Computed values

With AM05, we obtain for As-site Si in Mg3Li2As2S (P4/mmm, #123) (1 in 8) a DOS near E_F (about ±0.4 eV) of 0.217 states/eV per atom.
With PBEsol, we obtain for a neutral Zn vacancy (site 2 of 2) in CdZn3O4 (Amm2) (32-atom cell) a mean outward NN displacement Δr around the defect of 0.233 angstrom and a largest host-atom relaxation distance of 0.588 angstrom.
Calculations on the (100) Sn2Au2CuAg surface (Immm, #71) (8.0 Å film) with PBE yield an E_vac − E_F of 4.37 eV.
With PBEsol, we obtain for the (010) surface of HfZrO4 (Pmmn) (7.1 Å film) a CBM depth below vacuum of 2.37 eV.